Calculated properties

Compound	Symmetry	System	Functional	Remark	Result	expt.
Ca5SbP2	I4/mcm, no. 140	-	DFT-LDA	-	DOS within ~0.4 eV of E_F 0.289 states/eV per atom	-
lanthanum ruthenium nickel silicide (La2RuNi3Si4)	P-4m2, no. 115	Cu-on-Ru substitution (CuRu), sublattice concentration 1/4	HSEsol	-	DOS within ~0.4 eV of E_F 0.369 states/eV per atom	-
ytterbium oxide bromide (YbOBr)	P4/nmm, no. 129	Cl-on-Br substitution (ClBr), sublattice concentration 1/8	mTASK	4f levels left out	calculated energy of the lowest unoccupied state relative to the highest occupied state 6.861 eV	-
corundum-type Mg4Ta2O9	P-3c1	-	HSE	-	calculated band gap E_g 5.97 eV	-
Mg5AgZn2	Fmmm	Cu substituting for Zn, 1 in 8	GGA-PBEsol	-	substitution energy E_sub -0.02 eV	-
YNi4GaAl2	R-3m	(11-20) surface, 8.0 Å film	DFT-LDA	doubtful: it includes the strain energy of another functional's geometry	surface energy σ 1.91 J/m2	-
MgPt7Sb2P2	C2/m, no. 12	Sn-on-Sb substitution (SnSb), sublattice concentration 1/8	HSE12s	-	DOS within ~0.4 eV of E_F 0.344 states/eV per atom	-
copper niobium tungsten telluride (Cu6NbWTe8)	P-4m2, no. 115	neutral Te on the Cu site (TeCu) (site 2 of 3), 32 atoms per supercell, pure elements as reference	HSE	doubtful: it includes the strain energy of another functional's geometry	ΔE_f 2.57 eV	-
Y-Fe-Sn compound YFe4Sn6	-	(001)-oriented film, thickness: approx. 9 Å, indexing: ordered cell, substitution: Si for outermost Sn	AM05	-	calculated band gap E_g 0.00 eV	-
Nb2W2O11	R-3m	sheet, 2 layers	HSE06+D3	-	calculated band gap E_g 3.78 eV	-
Ca2AsH	P4/nmm, no. 129	(100) facet, slab thickness = 6.5 Å	DFT-LDA	doubtful: it includes the strain energy of another functional's geometry	surface energy σ 0.84 J/m2	-
AlB2-type magnesium diboride	P6/mmm, no. 191	-	r²SCAN+SOC	-	DOS within ~0.4 eV of E_F 0.221 states/eV per atom	-
GaB4AsP3Sb	P1, no. 1	-	PET-OMAD-S (machine-learned potential)	-	mean atomic volume 14.5 Å³/atom	-
yttrium vanadate (YVO4)	I41/amd, no. 141	Cd-on-vanadium substitution (Cd_V), sublattice concentration 1/6	DD-r²SCANH	-	calculated energy of the lowest unoccupied state relative to the highest occupied state 2.720 eV; net spin magnetisation per cell 3 Bohr magnetons; maximum local spin moment 0.646 Bohr magnetons	-
ZrPd2In	P4/mmm	-	r²SCAN	-	DOS within ~0.2 eV of E_F 0.564 states/eV per atom; average Fermi velocity 3.907 10⁵ m/s	-
Sc-Zr-Al compound Sc9ZrAl2	P4/mmm, no. 123	Cd-on-Al substitution (CdAl), sublattice concentration 1/4	GGA-PBEsol	-	substitution energy E_sub 0.40 eV	-
rubidium sodium rhodium chloride (Rb2NaRhCl6)	P-3m1, no. 164	(10-10) facet, slab thickness = 6.0 Å	HSE	-	electron affinity (EA) 2.82 eV	-
ordered Sn0.25Ge0.75	Pmm2, no. 25	(110) facet, d_slab = 10.6 Å, hydrogen termination	HSE	-	electron affinity (EA) 3.42 eV	-
FeBi2HfO6	P21/c	(010) surface, 9.0 Å film	HSE	-	electron affinity (EA) 2.74 eV	-
Pb4Cd2S3Se3	C2/m	neutral Cd vacancy, 36-atom cell	HSE	-	calculated widest band gap in the vicinity of the Fermi level 0.766 eV; calculated energy of the lowest unoccupied state relative to the highest occupied state 0.000 eV	-
Ir-Ru compound IrRu8	C2/m, no. 12	-	r²SCAN	-	calculated band gap E_g 0.00 eV	-
Fe2Al3Si	Fd-3m	Ge substituting for Al, 1 in 12	OFR2	-	DOS within ~0.4 eV of E_F 0.560 states/eV per atom	-
AuAlSeS	Cm, no. 8	-	r²SCAN+SOC	-	mean atomic volume 21.0 Å³/atom	-
AgInTe2	Pna21	-	N12-SX	-	calculated lowest direct bandgap 1.002 eV	AgInTe2 (I-42d): smallest direct gap 1.12 eV (300 K, absorption)